Computed values

Compound; Theory; Remark; Bond strength as the dissociation enthalpy at T = 298 K [kJ mol⁻¹]
gas-phase reaction Ti(CH2SiMe3)Cl3 → TiCl3 + CH2SiMe3; r²SCAN-D4//PBE0-D3(BJ); -; 240.5
gas-phase reaction GaEt3(PH3) → GaEt3 + PH3; r²SCAN-D4//PBE0-D3(BJ); this method missed its lab check; 36.5